| crystal | symmetry | system | method | remark | result |
|---|---|---|---|---|---|
| Be2CuAlTe4 | I-42m, No. 121 | at 3 GPa | r2SCAN+SOC | - | mean atomic volume 23.9 Å^3/atom |
| CuCd2GaTe4 | I-4, No. 82 | - | DFT-LDA | without LO-TO splitting | ω_max(Γ) 210 cm-1 |
| Ca2SnF8 | C2/m, No. 12 | +1.5% shear strain between [010] and [001] | HSE06 hybrid DFT | - | theoretical Eg^dir 7.080 eV |
| SrHfSb | I4/mmm, No. 139 | - | MACE-MPA-0 (machine-learned potential) | - | bulk modulus K 50 GPa |
| Ti8Mo2NiPt | I4/mmm, No. 139 | - | PBEsol+DMFT | - | maximum long-time d-shell magnetic moment in the paramagnetic phase 0.183 μB; largest instantaneous d-shell magnetic moment 1.756 μB; quasiparticle mass renormalization 1.186 |
| ordered Mg0.5Cd0.5S0.5Se0.5 | P3m1, No. 156 | +2% biaxial strain in the (0001) plane | GLLB-SC | - | theoretical Eg 2.62 eV |
| InAl2BN4 | P-42m, No. 111 | at 7.5 GPa | PET-OMAD-S+D3(BJ) (machine-learned potential) | - | average lattice thermal conductivity at 300 K 65.69 W/m·K; lattice contribution to the thermal conductivity normal to the c axis at 300 K 68.55 W/m·K; lattice thermal conductivity κL along c at 300 K 59.98 W/m·K; average κL at 300 K (isotopically pure) 66.44 W/m·K |
| Ge4C | R3m | +3% biaxial strain in the (0001) plane | GFN1-xTB (tight binding) | - | density of electronic states g(E) within roughly 0.2 eV on either side of the Fermi level 0.144 states/eV per atom; energy relative to the unstrained structure 15.96 meV atom⁻¹; average in-plane stress (tensile positive) 4.406 GPa |